DFT results

According to r²SCAN+SOC, Zn2Ge2P3Bi [C2] has a direction-averaged hole mass mh (harmonic mean) of 0.216 m₀.
According to SOGGA, MgCd3ZnTe5 [R3m] has a direction-averaged hole mass mh (harmonic mean) of 0.201 m₀.
At the mBJ level, In2GeTe [I-42d] shows a direction-averaged hole mass mh (harmonic mean) of 0.092 m₀.
At the DFT-PBEsol level, Cs2GaScO4 [P2/m] shows a direction-averaged hole mass mh (harmonic mean) of 0.856 m₀, a Hill shear modulus of 48.49 GPa, a polycrystalline Young's modulus (Hill) of 126.0 GPa, an isotropic Poisson ratio (VRH) of 0.299 and a polycrystalline P-wave velocity of 5.264 km/s.
According to DFT-r2SCAN, MgCd3TeS2Se [Pm] has a direction-averaged hole mass mh (harmonic mean) of 0.466 m₀, a highest Γ-point phonon frequency of the simulation cell of 355.8 1/cm and a mixing energy relative to MgCd3S3Se and MgCd3Te3Se in the Pm structure of 21.46 meV/atom.
According to DFT (LDA), RbCaSbCl6 [P312] (remark: doubtful: it relaxed to a cell whose proportions differ from the given one's by over 8%) has a direction-averaged hole mass mh (harmonic mean) of 2.268 m₀.
According to DFT-r2SCAN, CsK2InCl6 [R-3] (remark: doubtful) has a direction-averaged hole mass mh (harmonic mean) of 4.194 m₀.
At the TASK level, ordered In0.5Ga0.5S [P21/m] shows a direction-averaged hole mass mh (harmonic mean) of 1.066 m₀.